AlSb2Te [P4/mmm], (102) face | r2SCAN+rVV10 | surface formation energy: 0.46 J/m^2